Simulation summary

R3m InSe(0001) on I4/mmm K2MgH4(001) by r²SCAN+rVV10 → work of separation 0.204 J/m², shortest distance across 3.22 Å, interface dipole 0.511 eV
trigonal CaZn2P2(0001)/cubic boron arsenide (111)B interface by r²SCAN+rVV10 → work of separation 1.37 J/m², shortest distance across 1.70 Å, interface dipole -1.06 eV